First-principles data

α-cristobalite SiO2(101) slab bearing 4.9 single silanols (≡Si-OH) per square nanometer of surface, band of the O-H stretch of OH bonded to Mg and Si (one mode per cell) at the reacting site after the step Mg-O-H* + HfCl4 → Mg-O-HfCl3* + HCl (earlier: MgCp2 binds at O-H and loses Cp as CpH, then H2O replaces the grafted group's Cp with OH, releasing CpH), A_cell = 1.6 nm²
functional: r²SCAN+rVV10
remark: not checked against measurements; the product may have lower forms
IR intensity per cell with the field normal to the surface: 3.0 km/mol